lanthanum–gallium co-doped tetragonal Hf$_{0.5}$Zr$_{0.5}$O$_2$ (P42/nmc), on 3.12% and 3.12% of cation sites respectively, with 1.56% of O sites vacant as compensation (zero pressure, one Hf$_{15}$Zr$_{15}$LaGaO$_{63}$ SQS) was studied in PBEsol (remark: the same calculation in r2SCAN+rVV10 missed its lab check), where its energy relative to the polar orthorhombic Pca2_1 phase equals 9.0 meV per formula unit.
Be-doped, O-deficient tetragonal ZrO$_2$ (P42/nmc) with Be on 3.12% of cation sites and compensating vacancies on 1.56% of O sites (zero pressure, one Zr$_{31}$BeO$_{63}$ SQS) was studied in HSE06 on r2SCAN+rVV10 geometries (remark: the same calculation in r2SCAN+rVV10 missed its lab check), where its energy relative to the polar orthorhombic Pca2_1 phase equals 2.5 meV per formula unit.